Computed values

Crystal  System  Functional  Remark  Intensity-weighted mean harmonic frequency [1/cm]  Anharmonic wavenumber estimated from a Morse potential [1/cm]  Harmonic freq. (deuterated, H → D) [1/cm]
hydroxylated α-cristobalite SiO$_{2}$(101) (single silanols, 4.9 OH/nm²)  band of the symmetric C-H stretch of CH3 bonded to Si (3 modes per cell) at the reacting site before the step O-SiMe3* + MoO2Cl2 → O-MoO2Cl* + SiMe3Cl (earlier: SiMe3(NMe2) binds at O-H and loses NMe2 as HNMe2), lateral cell size 1.6 nm²  r2SCAN+rVV10  such values missed their lab check in r2SCAN+rVV10  3008  2882  2162